MS-PBEl predicts that a (001)-oriented surface of orthorhombic HfSbTi2 in Cmcm (thickness t = 3.9 Å) has an E_vac − EF of 3.9 eV.
HSE06 hybrid DFT predicts that a (11-20)-cut slab of Ni2PdPt (~8 Å thick, outermost Pd replaced by Zn) (remark: doubtful) has an E_vac − EF of 4.2 eV.
vdW-DF-cx gives a (100) film of Pt5Ag6 (about 9 Å thick ({211} on the underlying cubic axes), with Pd for the outermost Pt) an E_vac − EF of 4.8 eV.
HSE12s predicts that the (001) surface of Rh4Ni in I4/mmm (18.2 Å film) has an E_vac − EF of 5.2 eV.
rev-vdW-DF2 predicts that a (11-20)-oriented surface of rhombohedral BaRh2Zn in R3m (thickness t = 6.6 Å) has an E_vac − EF of 3.3 eV.
DFT (PBEsol) predicts that a (001)-oriented surface of monoclinic Ga3Mg2Pd2 in C2/m (thickness t = 12.4 Å) has an E_vac − EF of 4.1 eV.
SOGGA gives a (110)-oriented surface of cubic CrNb3 in Fm-3m (thickness t = 4.5 Å) an E_vac − EF of 4.4 eV.
N12 predicts that the (010) surface of PdAu4Al in Amm2 (6.0 Å film) (remark: doubtful) has an E_vac − EF of 4.5 eV.
r2SCAN meta-GGA predicts that a (100)-oriented surface of orthorhombic C2GeSi3 in Pmn21 (thickness t = 4.7 Å) has an E_vac − EF of 4.9 eV.
DFT-LDA gives a (001) film of AuBiTe (about 10 Å thick (on the ordered crystal's own axes)) an E_vac − EF of 4.4 eV.
BEEF-vdW predicts that the (010) surface of MgSc3In in Cmcm (10.3 Å film) has an E_vac − EF of 3.3 eV.
r2SCAN meta-GGA predicts that a (100)-oriented surface of orthorhombic TaTi3 in Imm2 (thickness t = 4.2 Å) has an E_vac − EF of 3.5 eV.
r2SCAN meta-GGA gives a (11-20)-oriented surface of rhombohedral S3Zr2 in R-3 (thickness t = 9.2 Å) an E_vac − EF of 4.6 eV.
r²SCAN+rVV10 gives a (110)-oriented surface of cubic NiPtScSn in F-43m (thickness t = 9.0 Å) an E_vac − EF of 3.9 eV.
HSEsol predicts that the (100) surface of HfZrMo in I4mm (5.0 Å film) has an E_vac − EF of 3.4 eV.
r2SCAN meta-GGA gives the (100) surface of IrPdZnSn in I-4m2 (12.4 Å film) an E_vac − EF of 4.6 eV.
DFT-LDA gives the (11-20) surface of RuCo2Ni in P-6m2 (7.7 Å film) an E_vac − EF of 4.5 eV.
DFT (PBEsol) gives the (110) surface of HfAuCuZn in F-43m (4.5 Å film) an E_vac − EF of 4.5 eV.
DFT (PBEsol) predicts that a (100)-oriented surface of tetragonal AlGaPt2Sr in I-4m2 (thickness t = 6.3 Å) has an E_vac − EF of 3.7 eV.
HSE06 hybrid DFT predicts that a (100) film of TiRhSi (about 12 Å thick, with Ta for the outermost Ti) has an E_vac − EF of 3.7 eV.
DFT (PBEsol) gives the (110) surface of LaScGa2 in Fm-3m (7.5 Å film) an E_vac − EF of 3.5 eV.
r2SCAN meta-GGA predicts that a (0001)-oriented surface of rhombohedral Au4NiSn10 in R-3m (thickness t = 19.9 Å) has an E_vac − EF of 4.1 eV.
HSE06 hybrid DFT gives a (11-20)-oriented surface of rhombohedral Ge2Ru3V2 in R3m (thickness t = 6.2 Å) an E_vac − EF of 4.5 eV.
r2SCAN meta-GGA gives a (110)-oriented surface of cubic GaNi2V in Fm-3m (thickness t = 4.0 Å) an E_vac − EF of 4.8 eV.
r2SCAN meta-GGA predicts that a (110)-oriented surface of cubic AlMgScY in F-43m (thickness t = 10.0 Å) has an E_vac − EF of 3.9 eV.
r²SCAN+SOC gives a freestanding sheet of ClHLu an E_vac − EF of 3.1 eV.
DFT-LDA gives a (10-10)-oriented surface of hexagonal AlNi3Ta2 in P63/mmc (thickness t = 4.2 Å) an E_vac − EF of 3.9 eV.
HSE06 hybrid DFT gives a (001)-oriented surface of orthorhombic CuGeZr in Pnma (thickness t = 7.3 Å) an E_vac − EF of 3.3 eV.
r²SCAN+SOC predicts that a (100)-oriented surface of orthorhombic molybdenum diarsenide (MoAs2) in Cmc21 (thickness t = 9.7 Å) has an E_vac − EF of 4.2 eV.
DFT-LDA gives a (101) film of IrAuSn4 (about 11 Å thick ({111} on the underlying cubic axes), with In for the outermost Sn) an E_vac − EF of 4.3 eV.
vdW-DF-cx predicts that a freestanding sheet of rhombohedral Cl2Lu2Pb in R-3m (3 layers thick) has an E_vac − EF of 3.4 eV.
r2SCAN meta-GGA predicts that a (001) film of TaMoB (about 8 Å thick (on the ordered crystal's own axes), with Re for the outermost Mo) has an E_vac − EF of 4.0 eV.